| Compound | Case | Functional | Remark | Core-level Ga 2p binding-energy shift (relative to its element's mean in the defect-free film) [eV] |
|---|---|---|---|---|
| amorphous InGaZnO4 with a low mass density of 5.24 g cm⁻³ | Ga atom (neighbours O at 1.82, 1.85 and 1.93 Å; H at 1.55 Å; nearest metal In at 3.00 Å; 1.55 Å from the defect) at an O vacancy holding two H (charge 0; as two H on metals; the missing O was bonded to 2 Ga and 1 Zn; nearest metals Ga at 1.9 Å, Zn at 2.1 Å, Ga at 2.2 Å, In at 3.4 Å and Ga at 3.7 Å) | LAK ΔSCF on r2SCAN geometries | not checked against measurements; a learned potential made the glass | 0.28 |